Computed values

Calculations on a Rh-for-As substitution (RhAs) in α-As2Se3 (occupying 4e with 3 Se neighbours at an average 2.42 Å) with DD-RSH-CAM yield a nearest-neighbor Rh-Se distance (charge state +2) of 2.37 Å, a distance of the Rh atom from the lattice site, charge +2 of 1.09 Å, a nearest-neighbor Rh-Se distance (charge state 0) of 2.35 Å, a distance of the Rh atom from the lattice site, charge 0 of 0.50 Å, a nearest-neighbor Rh-Se distance (charge state -1) of 2.45 Å and a distance of the Rh atom from the lattice site, charge -1 of 0.48 Å.
With HSE06, we obtain for Rh on Sb's site in orthorhombic Sb2Se3 (Pnma) (on the 4c site with 5 Se neighbours at a mean 2.84 Å) (remark: this charge state isn't settled) a nearest-neighbor Rh-Se distance (charge state +2) of 2.43 Å, a distance of the Rh atom from the lattice site, charge +2 of 0.39 Å, a nearest-neighbor Rh-Se distance (charge state 0) of 2.36 Å, a distance of the Rh atom from the lattice site, charge 0 of 0.29 Å, a nearest-neighbor Rh-Se distance (charge state -1) of 2.51 Å and a distance of the Rh atom from the lattice site, charge -1 of 0.28 Å.